Within r²SCAN, LuNi2Si2 in I4/mmm, No. 139 (-1% uniaxial strain along [100]) is found to have a wavenumber of the lowest-lying optical phonon at the Brillouin zone centre (negative if imaginary) of 139.7 cm⁻¹.